Computed values

1. Mg5Se4S (Immm), (010) surface, ending in Mg5Se4S over Mg5Se4S: r²SCAN outer atoms move out from slab middle (Mg) -0.14 Å, outer atoms move out from slab middle (Se) 0.11 Å, outer atoms move out from slab middle (S) -0.02 Å
2. NbNiP2 (Pnma), (001) surface, ending in P over Ni: r²SCAN tensile surface stress averaged over directions 0.0 N/m